| Crystal | Space group | Functional | Real part of the dielectric constant at a wavelength of 633 nm | Absorptive part ε_2 of the complex permittivity for 633 nm light |
|---|---|---|---|---|
| tetragonal MnCo2GaN | P4/mmm, tetragonal | DFT-r2SCAN | 5.2 | 17 |
| tetragonal Sc2RhAu | P4/mmm, tetragonal | DFT-r2SCAN | -2.8 | 7.5 |
| rhombohedral Sc2Zr2Rh3 | R-3m, rhombohedral | DFT-r2SCAN | 1.8 | 19 |
| tetragonal Sr2FeAlO6 | P4/mmm, tetragonal | r2SCAN+U | 3.6 | 3.1 |
| Ba2PdSn6 | P-3m1 | DFT-r2SCAN | -3.5 | 21 |
| Ba3Au2Al3 | Cmcm | DFT-r2SCAN | -0.48 | 10 |
| monoclinic Pd8Ge2Te | C2/m, monoclinic | DFT-r2SCAN | -4.7 | 18 |
| tetragonal Zr5Ni2Pt | I4/mcm, tetragonal | DFT-r2SCAN | -4.4 | 21 |
| Ag12Zn3Al | P4/mmm | DFT-r2SCAN | -15 | 6.2 |
| BaRhAuSb2 | P4/nmm | r2SCAN+rVV10 | -1.5 | 11 |
| tetragonal Ba2SrAg3Bi4 | P-4m2, tetragonal | r2SCAN+rVV10 | 7.3 | 14 |
| monoclinic Ca4Cu2Ag5 | P2/m, monoclinic | DFT-r2SCAN | -12 | 11 |
| cubic ordered SrTa0.5Nb0.5O3 | Fm-3m, cubic | DFT-r2SCAN | -1.3 | 0.77 |
| orthorhombic NiRhZnIn | Pmmm, orthorhombic | DFT-r2SCAN | -4.4 | 17 |
| tetragonal ScWIr6 | P4/mmm, tetragonal | DFT-r2SCAN | 18 | 37 |
| monoclinic HfZr2C2 | C2/c, monoclinic | DFT-r2SCAN | 3.4 | 17 |
| hexagonal ordered Hf0.5Ti0.5Sb0.5P0.5 | P6_3mc, hexagonal | DFT-r2SCAN | 5.7 | 17 |
| BaZn3Al2 | Cmcm | DFT-r2SCAN | -7.8 | 34 |
| WPd6Cu | P4/mmm | DFT-r2SCAN | -10 | 43 |
| monoclinic La8MgCu2 | C2/m, monoclinic | DFT-r2SCAN | -13 | 22 |
| bcc copper | - | DFT-r2SCAN | -12 | 7.8 |
| orthorhombic Nb2Ni3Ga | Fmmm, orthorhombic | DFT-r2SCAN | 2.0 | 31 |
| monoclinic MgRh2Zn8 | C2/m, monoclinic | DFT-r2SCAN | -6.9 | 18 |
| tetragonal ordered Zr2Sn0.5Ge0.5 | P4/mcc, tetragonal | DFT-r2SCAN | 3.3 | 18 |